DFT results

rhombohedral Zr2CN in R-3m, rhombohedral
functional: rev-vdW-DF2
formation energy: -1.56 eV per atom